Simulation summary

Compound  Space group  Theory  Shear modulus of elasticity [GPa]  Modulus of elasticity [GPa]
Zn2Mg2PBr5  P2_1/m, monoclinic  r²SCAN  15  39
Ag2HgSnS4  I-4  r²SCAN+rVV10  11  32
LiZn5BeAl3As2S8  P1  r²SCAN  36  91
cobalt palladium tin telluride (CoPdSn2Te2)  P2_1/c, monoclinic  LDA  42  112
gallium titanium nitride (Ga2Ti4N3)  R-3m, rhombohedral  r²SCAN  109  273
niobium molybdenum carbide (Nb2Mo4C5)  C2/m, monoclinic  r²SCAN  138  349
PbFe7(SO4)8(OH)7·H2O  P1  r²SCAN+U+rVV10  35  88
intermetallic Hf12Ti35Be  Amm2, orthorhombic  r²SCAN  46  121
potassium calcium bromide (K2CaBr4)  Pbam, orthorhombic  r²SCAN+rVV10  9  24
ZnSmAsO  P4/nmm, tetragonal  r²SCAN  41  106
Lu7GeNb7WO32  P2, monoclinic  r²SCAN  66  173
Bi4Sb3Br21  R-3, rhombohedral  r²SCAN+rVV10  6  15
Cd2Yb3As2Se2  R-3m, rhombohedral  r²SCAN  36  89
Zn2Fe3Se6O24  P-1, triclinic  r²SCAN+U  14  36
strontium rhodium oxide (SrRh3O6)  P2_1/m, monoclinic  PBEsol  44  115
lithium magnesium molybdenum nitride (Li2Mg3Mo5N10)  R3m, rhombohedral  r²SCAN  118  300